Calculations on a free-standing 0.62 nm diameter [0001] nanowire of TaN (space group P-6m2) (8 atoms per repeat, as Ta4N4) with PBEsol on rescaled r2SCAN geometries (remark: not checked against measurements; partly reconstructed from the ideal cut) yield an energy ΔE above the bulk crystalline phase (T = 0 K) of 1.165 eV per atom and an effective surface energy γ_eff at 0 K (excess energy per nominal area) of 2.69 J/m2.